Computed values

| Crystal | System | Functional | Remark | ²⁹Si isotropic hyperfine coupling constant [MHz] | b(²⁹Si) (A∥ = a + 2b) [MHz] |
|---|---|---|---|---|---|
| Si-I | complex formed by a substitutional Se impurity and H at an interstitial site, charge 0, spin 1/2, about C3v symmetry, nucleus: Si with 1 H at 1.53 Å and 3 Si at 2.33 Å, 4.59 Å from the atom with the most spin | r2SCAN on HSE06 geometries | the cell is far too small for this state; the isotropic part lacks core polarization | -32.3 | -0.01 |